C5Si (space group No. 156)
functional: r²SCAN
theoretical density: 3.371 g/cm^3
mean distance to the closest neighbouring atom: 1.589 Å
a: 2.726 Å
unit cell dimension c: 6.744 Å
mean distance d_avg of the 4 nearest atoms from the C site: 1.657 Å

Ti3SnO8 (space group No. 71)
functional: GGA-PBEsol
V/N: 10.8 Å3/atom

CuZn3Sn2 (space group No. 25), +1% equibiaxial strain in (100)
functional: GGA-PBEsol
longest Cu–neighbour distance in the first coordination sphere: 2.886 Å
relative change in the (100) interplanar spacing: -0.568 %

GeBiSbSe4 (space group No. 119)
functional: r²SCAN
remark: doubtful: it includes the strain energy of another functional's geometry
formation energy from the elements: -0.18 eV per atom